[r²SCAN+rVV10] Zn(ClO4)2 (No. 148): G = 21 GPa, elastic modulus (E) = 48 GPa
[r²SCAN+rVV10] Rb2Sn2O5 (No. 12): G = 23.4 GPa, elastic modulus (E) = 61.9 GPa
[r2SCAN] LaF3 (No. 62): G = 43 GPa, elastic modulus (E) = 112 GPa [observed: LaF3 (P-3c1): shear modulus 46 GPa, Young's modulus 120 GPa]
[PBE] Ti2OS (No. 194): G = 52 GPa, elastic modulus (E) = 140 GPa
[r2SCAN] RbTh2Se6 (No. 71): G = 23 GPa, elastic modulus (E) = 57 GPa
[r²SCAN+rVV10] Ag2HgSnS4 (No. 82): G = 11.5 GPa, elastic modulus (E) = 32.3 GPa
[r2SCAN] LaTi2PtAl5 (No. 107): G = 63 GPa, elastic modulus (E) = 159 GPa
[r2SCAN] Cs2KRuF6 (Fm-3m): G = 19 GPa, elastic modulus (E) = 48 GPa
[PBE] α-Ti (P63/mmc): G = 48 GPa, elastic modulus (E) = 125 GPa [observed: shear modulus 45 GPa, Young's modulus 107 GPa (in tension)]
[r²SCAN+rVV10] K2Tl8Se5 (No. 5): G = 10.9 GPa, elastic modulus (E) = 27.2 GPa
[r2SCAN] hexagonal La2O2S (No. 164): G = 53 GPa, elastic modulus (E) = 135 GPa
[r2SCAN] La2AsH3 (P-3m1): G = 42.7 GPa, elastic modulus (E) = 107 GPa
[r2SCAN] SrCo2B2 (No. 139): G = 75 GPa, elastic modulus (E) = 184 GPa
[r2SCAN] MgAuAs (P63mc): G = 15 GPa, elastic modulus (E) = 42 GPa
[r2SCAN] MgHf3Re2 (P4/mmm): G = 67 GPa, elastic modulus (E) = 168 GPa
[r2SCAN] LuRhS3 (No. 62): G = 43 GPa, elastic modulus (E) = 113 GPa
[r2SCAN] Y2CBr (No. 194): G = 52 GPa, elastic modulus (E) = 127 GPa
[r2SCAN] ThGe2 (No. 65): G = 55 GPa, elastic modulus (E) = 137 GPa
[PBE] ZrCoGa (No. 189): G = 62.3 GPa, elastic modulus (E) = 164 GPa
[r2SCAN] B2 ZrZn: G = 53 GPa, elastic modulus (E) = 138 GPa
[r2SCAN] TbHf3Ni4 (No. 25): G = 27 GPa, elastic modulus (E) = 76 GPa
[r²SCAN+rVV10] Zr2O3Te (P4/nmm): G = 54 GPa, elastic modulus (E) = 134 GPa
[r2SCAN] naldrettite (Pd2Sb): G = 42 GPa, elastic modulus (E) = 114 GPa
[r2SCAN] MgAuIn (No. 189): G = 26 GPa, elastic modulus (E) = 70 GPa